Computed values

Compound, Space group, Case, Functional, Volume [Å³/atom]
CsF5V, Pnma, -, r²SCAN+U, 17
Al3CuO6, P-3m1, -, r2SCAN, 9
Co2In2Si3, P-3m1, no spin, r2SCAN, 16
K2Po4Rb2Zr, P-42c, -, r2SCAN, 48